DFT results

- Fe$_{3}$Ni intermetallic [No. 71]: DFT (r2SCAN) D(E$_{F}$) 0.79 per eV per atom
- Y$_{2}$Au$_{3}$Ga$_{5}$ intermetallic [No. 115]: DFT (r2SCAN) resistivity–mean free path product along the worst axis 21.8 ×10⁻¹⁶ Ω m²
- CeCr$_{4}$Al$_{8}$ intermetallic [No. 139]: DFT (r2SCAN) calculated band-gap energy 0.00 eV
- Y$_{2}$CoPt$_{4}$Ga$_{3}$ intermetallic [No. 115]: DFT (r2SCAN) resistivity–mean free path product along the worst axis 53.7 ×10⁻¹⁶ Ω m²